DFT results

GGA-PBEsol gives Li2TaNbO6 (space group C2) (+0.5% uniaxial strain along [001]) an electron effective mass of 1.76 electron masses.
GGA-PBE predicts that SiO2 (space group C2/c) (-0.75% biaxial strain in the (001) plane) has a longest distance from O to its first shell of neighbours of 1.637 Å and a strain normal to the (001) plane of -0.078 %.
GGA-PBEsol predicts that orthorhombic Ag3Sb (space group Pmmn) ((010) plane strained biaxially by +1%) has a longest distance from Sb to its first shell of neighbours of 3.071 Å and a strain normal to the (010) plane of -1.073 %.
WC gives monoclinic InGa2Al3As6 (space group Cm) ((001) plane strained biaxially by -0.5%) a theoretical smallest direct gap of 0.729 eV.